AlPbO3 [P-31m]
functional: MS-PBEl
formation energy: -1.8 eV/atom

Cu2HgSnS2TeSe [Cm]
functional: DFT-PBEsol
formation energy: -0.2 eV/atom

AlLaAgIn [F-43m]
functional: DFT-PBEsol
formation energy: -0.3 eV/atom

La2Ag2SbP [P-6m2]
functional: AM05
formation energy: -0.8 eV/atom

Zn2Ga2S5 [P-3m1]
functional: BEEF-vdW
formation energy: -0.7 eV/atom

LaScRhSi2 [I-4m2]
functional: r2SCAN-L
remark: doubtful: it includes the strain energy of another functional's geometry
formation energy: -0.9 eV/atom

TiRuO3 [R-3]
functional: DFT-HSE06
formation energy: -2.1 eV/atom

Ca2OS [R-3m]
functional: DFT (LDA)
remark: doubtful: it includes the strain energy of another functional's geometry
formation energy: -2.7 eV/atom

YZrZn4 [F-43m]
functional: AM05
formation energy: -0.3 eV/atom

Zr3C2 [C2/m]
functional: DFT-r2SCAN
formation energy: -0.9 eV/atom

BaAuSn3 [I4mm]
functional: SevenNet-l3i5 (machine-learned potential)
formation energy: -0.5 eV/atom

MgLaAl2 [P4/mmm]
functional: DFT-HSE06
formation energy: -0.3 eV/atom